[LC-ωPBE-D3(BJ)/SMD//B3LYP-D4] water-induced Si–Si bond scission in the Si(SiH3)(OH)2-SiH3 cluster model of silicon in aqueous solution, direct reaction in pure water with 4 more waters included explicitly, no intermediate adduct (remark: this method missed its lab check): ΔG‡(25 °C, largest rise from reactants or any earlier minimum) = 102.1 kJ mol⁻¹, decadic logarithm of the Eyring–Polanyi rate per bond in s⁻¹ at 25 °C in neat water = -5.1